DFT results

DFT-LDA run on tantalum disulfide (TaS₂), 2D sheet, 180°-twisted bilayer with S in the hollow position finished: density of electronic states g(E) within roughly 0.2 eV on either side of the Fermi level = 0.706 states/eV per atom
DFT-LDA run on titanium disulfide (TiS₂), 2D sheet, bilayer, 180° twist, S on top of Ti finished: density of electronic states g(E) within roughly 0.2 eV on either side of the Fermi level = 0.172 states/eV per atom